{"compound": "Nb6Mo5Al", "space_group": "Immm", "method": "r²SCAN", "ε_2^inter(0.5 eV)": 85, "ε_2^inter(0.75 eV)": 79, "ε_2^inter(1 eV)": 58, "ε_2^inter(1.25 eV)": 46, "ε_2^inter(1.5 eV)": 44, "ε_2^inter(2 eV)": 31}
{"compound": "Ca₃NiZn", "space_group": "C2/m, No. 12", "method": "r²SCAN", "ε_2^inter(0.5 eV)": 68, "ε_2^inter(0.75 eV)": 33, "ε_2^inter(1 eV)": 32, "ε_2^inter(1.25 eV)": 26, "ε_2^inter(1.5 eV)": 17, "ε_2^inter(2 eV)": 10}
{"compound": "Ag₂GaLa₃", "space_group": "P4/mmm, No. 123", "method": "r²SCAN", "ε_2^inter(3 eV)": 9.3, "ε_2^inter(5 eV)": 6.2}
{"compound": "Ni₂Zn₃Zr₃", "space_group": "P6̄2m, No. 189", "method": "r²SCAN", "ε_2^inter(3 eV)": 13, "ε_2^inter(5 eV)": 7.1}
{"compound": "BaMg₅Sr₄", "space_group": "P4/mmm, No. 123", "method": "r²SCAN", "ε_2^inter(0.5 eV)": 64, "ε_2^inter(0.75 eV)": 28, "ε_2^inter(1 eV)": 12, "ε_2^inter(1.25 eV)": 8.6, "ε_2^inter(1.5 eV)": 9.0, "ε_2^inter(2 eV)": 12}
{"compound": "Al₅CaPt₃", "space_group": "Cmcm, No. 63", "method": "r²SCAN", "ε_2^inter(3 eV)": 7.9, "ε_2^inter(5 eV)": 6.0}
{"compound": "Ga₂MgRh₄Y", "space_group": "P4/mmm, No. 123", "method": "r²SCAN", "ε_2^inter(3 eV)": 16, "ε_2^inter(5 eV)": 7.7}
{"compound": "Ta2FeB2", "space_group": "Immm", "method": "r²SCAN", "ε_2^inter(3 eV)": 15, "ε_2^inter(5 eV)": 11}
{"compound": "epsilon-tantalum nitride", "space_group": "P6̄2m, No. 189", "method": "r²SCAN", "ε_2^inter(0.5 eV)": 0.00, "ε_2^inter(0.75 eV)": 0.02, "ε_2^inter(1 eV)": 0.82, "ε_2^inter(1.25 eV)": 15, "ε_2^inter(1.5 eV)": 27, "ε_2^inter(2 eV)": 12}
{"compound": "ZrNi4Al", "space_group": "F-43m", "method": "r²SCAN", "ε_2^inter(3 eV)": 17, "ε_2^inter(5 eV)": 9.5}
{"compound": "S₄Sc₃Zr", "space_group": "P2/c, No. 13", "method": "r²SCAN", "ε_2^inter(0.5 eV)": 84, "ε_2^inter(0.75 eV)": 39, "ε_2^inter(1 eV)": 24, "ε_2^inter(1.25 eV)": 13, "ε_2^inter(1.5 eV)": 8.0, "ε_2^inter(2 eV)": 4.0}
{"compound": "CaInSn₂", "space_group": "P4/mmm, No. 123", "method": "r²SCAN", "ε_2^inter(3 eV)": 7.3, "ε_2^inter(5 eV)": 5.0}
{"compound": "Co₂Ge₇Y₃", "space_group": "Cmmm, No. 65", "method": "r²SCAN", "ε_2^inter(3 eV)": 17, "ε_2^inter(5 eV)": 10}
{"compound": "Sr2Mg3InSn4", "space_group": "P-4m2", "method": "r²SCAN", "ε_2^inter(3 eV)": 19, "ε_2^inter(5 eV)": 4.3}
{"compound": "Cu₂Ni₄P₆Sr₃", "space_group": "Immm, No. 71", "method": "r²SCAN", "ε_2^inter(3 eV)": 6.1, "ε_2^inter(5 eV)": 7.0}
{"compound": "AuCa₂Ga₄Pd₃", "space_group": "P4̄m2, No. 115", "method": "r²SCAN", "ε_2^inter(0.5 eV)": 106, "ε_2^inter(0.75 eV)": 64, "ε_2^inter(1 eV)": 33, "ε_2^inter(1.25 eV)": 22, "ε_2^inter(1.5 eV)": 17, "ε_2^inter(2 eV)": 9.7}
{"compound": "Cu₄ScSn", "space_group": "F4̄3m, No. 216", "method": "r²SCAN", "ε_2^inter(0.5 eV)": 21, "ε_2^inter(0.75 eV)": 20, "ε_2^inter(1 eV)": 11, "ε_2^inter(1.25 eV)": 19, "ε_2^inter(1.5 eV)": 90, "ε_2^inter(2 eV)": 28}
{"compound": "CaLaY₂", "space_group": "R3̄m, No. 166", "method": "r²SCAN", "ε_2^inter(0.5 eV)": 78, "ε_2^inter(0.75 eV)": 59, "ε_2^inter(1 eV)": 38, "ε_2^inter(1.25 eV)": 28, "ε_2^inter(1.5 eV)": 24, "ε_2^inter(2 eV)": 15}
{"compound": "AgZn₄", "space_group": "Immm, No. 71", "method": "r²SCAN", "ε_2^inter(0.5 eV)": 104, "ε_2^inter(0.75 eV)": 75, "ε_2^inter(1 eV)": 40, "ε_2^inter(1.25 eV)": 34, "ε_2^inter(1.5 eV)": 29, "ε_2^inter(2 eV)": 15}
{"compound": "Hf2ZrNi4P4", "space_group": "Pm", "method": "r²SCAN", "ε_2^inter(3 eV)": 13, "ε_2^inter(5 eV)": 9.8}
{"compound": "CaCu5-type lanthanum pentanickel", "method": "r²SCAN", "ε_2^inter(0.5 eV)": 73, "ε_2^inter(0.75 eV)": 46, "ε_2^inter(1 eV)": 43, "ε_2^inter(1.25 eV)": 37, "ε_2^inter(1.5 eV)": 31, "ε_2^inter(2 eV)": 24}
{"compound": "AgMg₃Rh₂Y₃", "space_group": "P6̄2m, No. 189", "method": "r²SCAN", "ε_2^inter(0.5 eV)": 89, "ε_2^inter(0.75 eV)": 52, "ε_2^inter(1 eV)": 44, "ε_2^inter(1.25 eV)": 33, "ε_2^inter(1.5 eV)": 21, "ε_2^inter(2 eV)": 19}
{"compound": "CaMgAg", "space_group": "C2/m", "method": "r²SCAN", "ε_2^inter(3 eV)": 2.8, "ε_2^inter(5 eV)": 2.7}
{"compound": "LaMgAg4Al2", "space_group": "R-3m", "method": "r²SCAN", "ε_2^inter(0.5 eV)": 74, "ε_2^inter(0.75 eV)": 59, "ε_2^inter(1 eV)": 36, "ε_2^inter(1.25 eV)": 25, "ε_2^inter(1.5 eV)": 16, "ε_2^inter(2 eV)": 11}